Calculated properties

In-Ga-Zn oxide (amorphous, 3:1:1 metal atomic ratio), In atom (bonded to 6 O; 3.47 Å from the defect) at an O vacancy with one H 2.9 Å away (charge -1; as H on metal; the missing O was bonded to 2 In, 1 Ga and 1 Zn; the metals nearest to the vacant site are In at 1.4 Å, Ga at 1.7 Å, In at 2.5 Å, Zn at 2.5 Å and In at 3.6 Å) by HSE06 on r2SCAN geometries (remark: such values missed their lab check, which had only other elements; a learned potential made the glass; metals trap two of the electrons, and in HSE06 such forms are almost never as stable as charge +1) → quadrupole coupling constant C_Q of ¹¹⁵In -274 MHz
CH3 adsorbed on Al/Co-terminated CoAl(110) precovered with 4.4 AlCl per nm², 0.91 nm² cell by rev-vdW-DF2 (remark: this method missed its lab check on clean surfaces) → adsorbate binding energy (negative = attractive) -2.31 eV, coverage-induced change in adsorption energy from the clean surface (positive if weaker) -0.01 eV
OH-terminated α-cristobalite SiO2(101) with 4.9 OH nm⁻² as single silanols, reaction O-Mg(C5H5)* + N2H4 → O-Mg(NHNH2)* + CpH (co-reactant's ligand exchange; following O-H* + MgCp2 → O-Mg(C5H5)* + CpH; the grafted Mg is bonded to one O and one OH of the surface), 1.63 nm² cell by RPBE//r2SCAN+rVV10 (remark: r2SCAN+rVV10 missed its lab check on barriers; a lower path may exist; other bonds change too) → back-reaction barrier from the surface-bound products 0.47 eV, overall kinetic barrier (largest E_later − E_earlier over all pairs of states, counting desorption) 0.78 eV
hexagonal niobium disilicide (P6_222, no. 180), Ag impurity, rich limits set by the pure elements or spontaneous vacancies, ignoring other compounds by PBEsol on r2SCAN geometries (remark: the same calculation in r2SCAN missed its lab check) → equilibrium activation energy Q for diffusion via Si vacancies in the Nb-rich limit, measured from its lowest-energy site 2.52 eV, equilibrium activation energy Q for diffusion via Si vacancies in the Si-rich limit, measured from its lowest-energy site 4.07 eV
N-decorated Σ3(110) twist GB in bcc-W, interstitial, 1.17 solute atoms per nm² by PBEsol + Landauer transport (remark: the same calculation in r2SCAN missed its lab check on pure metals' clean boundaries; the functionals differ widely on the added resistance; may not be converged) → solute contribution to the specific grain boundary resistance -0.050 fΩ m², specific resistance 1.30 fΩ m², R̄ 53.5 %, G/A (Landauer) 0.4112 ×10¹⁵ S/m²
Al2O3 on (0001)-oriented GaN, Ga vacancy (charge +2; spin moment 1 μB; 3.4 Å into the GaN from the interface at the Ga face (0001) of GaN; nearest its centre are N at 0.7 Å, N at 1.7 Å and N at 1.8 Å) in a stack by PBEsol on HSE06 geometries (remark: atoms' shifts narrowly missed their lab check; one small model of the interface; the glass has partly ordered; includes a wider rearrangement of the stack; atoms move off their sites) → defect-induced ΔEB(Ga 2p) (initial state, averaged over 2 atoms 3.0 Å from the defect center, higher of 2 distinct values there) 0.71 eV, initial-state Ga 2p binding-energy shift caused by the defect (one atom 3.2 Å from the defect's centre, the 5th highest in value of 5 sorts there) -0.24 eV, initial-state Ga 2p binding-energy shift caused by the defect (one atom 3.2 Å from the defect's centre, the 4th highest in value of 5 sorts there) -0.16 eV, initial-state Ga 2p core-level binding-energy shift from the defect, 2-atom mean at 3.2 Å from the defect's centre, sort ranked 3rd highest in value of 5 there 0.32 eV, defect-induced initial-state Ga 2p binding-energy shift for one atom 3.2 Å from the defect center (2nd highest value among 5 site types at that distance) 0.47 eV, initial-state Ga 2p BE shift due to the defect for the atom with the highest of 5 distinct values 3.2 Å from its center 0.91 eV
the reaction CH3C(CH)CH2* → CH3CCH2* + CH* on Al/Cu-terminated η2-CuAl(001) (axes b < c < a) by harmonic transition-state theory on optB88-vdW//rev-vdW-DF2 (remark: the same calculation in rev-vdW-DF2 missed its lab check on barriers) → log10(k1/s⁻¹), forward step, T = 200 °C -11.6, log10(k1/s⁻¹), forward step, T = 300 °C -7.3, log10(k1/s⁻¹), forward step, T = 400 °C -4.4, log10 kb (s⁻¹ per site, unit coverages) at 300 °C -0.8
4H-carborundum (P6_3mc, no. 186), pair made of substitutional vanadium on the silicon site and silicon on the carbon site, 4H polytype, charge +3, on the C site with 4 Si at 1.88 to 1.90 Å, atom: C with 4 Si at 1.92 to 1.99 Å and 1 V at 2.08 Å, 2.1 Å from the defect by r2SCAN ΔSCF (remark: such values missed their lab check) → C 1s BE shift referenced to the same crystallographic site in the pristine host 1.87 eV, ΔEB(C 1s) relative to the perfect-crystal C site average 1.84 eV, initial-state component of the carbon 1s XPS chemical shift, referenced to the same crystallographic site in the defect-free host 2.21 eV, screening contribution to the C 1s binding-energy shift with respect to the corresponding site in the pristine crystal -0.34 eV
clean (001) face of HfO2 in the monoclinic phase, Si atom (bonded to H and 3 C, and to Hf of the surface) of intact adsorbed SiHMe3, coverage 0.95 per nm² by r2SCAN+rVV10 (remark: the surface is metastable, as it has a lower form; at best metastable, as a reacted form is lower) → d(Si–H) 1.54 angstrom, minimum bond distance r_min(Si–C) 1.85 angstrom, longest Si–C bond length 1.87 angstrom, r(Si_ads–Hf_surf) 3.25 angstrom, height h above the top non-H atom of the adsorbate-free slab 2.2 angstrom
P diffusion in fcc Rh along the Σ3 (111) symmetric tilt grain boundary with tilt axis [1-10] by r²SCAN (remark: this method missed its lab check) → segregation energy, E_seg, with respect to the most stable bulk site in Rh (negative for attraction) -0.07 eV
the aqueous cleavage of the Si-O bond of SiH2(GeH3)-OH (a cluster model of SiGe) by acid hydrolysis with H3O⁺, 3 further explicit waters, etchant at 1 mol/L, associative path by LC-ωPBE-D3(BJ)/SMD//B3LYP-D4 (remark: this method missed its lab check; probably too high, as the hydronium must stay beside the bond) → Gibbs free energy of the reactant complex relative to the separated reactants at 25 °C 31.9 kJ mol⁻¹, free energy ΔG of the reaction intermediate referenced to infinitely separated reactants (adduct, 25 °C) 50.1 kJ mol⁻¹, ΔGPC relative to isolated reactants (T = 25 °C) 30.1 kJ mol⁻¹
gaseous AlCl2(hmds), name: (bis(trimethylsilyl)amido)dichloroaluminium by G0W0@ωB97X-D3(BJ)//ωB97X-D3(BJ) (remark: not checked against measurements) → BE of occupied level 2 (levels counted from the highest, degeneracies grouped) 10.7 eV, BE of occupied level 3 (levels counted from the highest, degeneracies grouped) 11.1 eV, BE of occupied level 4 (levels counted from the highest, degeneracies grouped) 11.6 eV, BE of occupied level 5 (levels counted from the highest, degeneracies grouped) 11.8 eV, BE of occupied level 6 (levels counted from the highest, degeneracies grouped) 11.9 eV, BE of occupied level 7 (levels counted from the highest, degeneracies grouped) 12.1 eV
Ir growth on Ir(111) by thermal ALD with successive exposures to Ir(hexafluoroacetylacetonate)(CO)2, O2 and NH3, doses: 10 Pa for 2 s then 100 Pa for 10 s then 100 Pa for 10 s, with 5 s purges, hfac: hexafluoroacetylacetonate by a mean-field microkinetic model on r2SCAN+rVV10//rev-vdW-DF2 (worse than guessing on published processes) (remark: this model missed its lab check; the model has no sink for the precursor's carbon, so any that stays limits growth; no growth of Ir, with solid C favoured; that may be false, as this functional puts deposition too far uphill) → net growth per cycle (GPC) of Ir at 100 °C 0.00 atoms/nm², net growth per cycle (GPC) of Ir at 200 °C 0.00 atoms/nm²
fluorinated (-111) facet of m-ZrO2 carrying 18.0 F per square nanometre, reaction Zr* + F* + H2(g) → ZrH* + HF(g) at a top Zr atom (originally bonded to 6 F; already out on the surface, 6.4 Å from its lattice site), in a rebuilt form of the surface, 1.33 nm² cell by ωB97M-V//r2SCAN+rVV10 (remark: not checked against measurements; includes a rearrangement of the surface; the surface has many rebuilt forms, and lower ones may exist; the surface is metastable, as it has a lower form) → ligand uptake energy (negative = exothermic) 2.04 eV
diamond-cubic Ge (Fd-3m), C on Ge's site next to a vacancy of Ge, at the measured lattice, charge -2, spin 1, about Cs symmetry, nucleus: Ge with 4 Ge at 2.46 to 2.51 Å, 4.92 Å from the atom with the most spin, mean of 2 alike by HSE → Voronoi spin population of the atom 0.019 electrons, site-projected net spin of s character (PAW sphere) 0.002 electrons, net p-electron spin within the atom's projector augmented-wave sphere 0.011 electrons
beta-Ga2O3 (010) (clean surface), O atom (bonded to Mo, and to Ga of the surface) of intact adsorbed MoO2Cl2, coverage 0.73 per nm² by HSE06 ΔSCF on r2SCAN+rVV10 geometries (remark: its lab check passed, but had no case like this; the surface is metastable, as it has a lower form; at best metastable, as a reacted form is lower; less sure, as electrons probably drifted into a level that the hole pulls down) → binding energy Eb of the oxygen 1s level with respect to the vacuum level of the surface without adsorbates (calibrated to one measured line) 536.98 eV, oxygen 1s core-electron binding energy shift (ΔCEBE) from the same level in the substrate 0.69 eV